Simulation summary

monoclinic zirconium titanate(0 1 0) surface (P2/c, No. 13), 15.4 Å slab; PBEsol; CBM depth below vacuum 4.81 eV
trigonal Hf5 Se9 Te1 (P3m1, No. 156); HSE06+D3(BJ); N(E) within ~0.4 eV of EF 0.118 states/eV per atom
Zr4Os (P-1); r2SCAN; Debye temperature from elastic wave velocities 295.4 K
monoclinic Pt2 S1 Se3 (C2/m, No. 12); rev-vdW-DF2; cell volume per atom 20.0 Å3/atom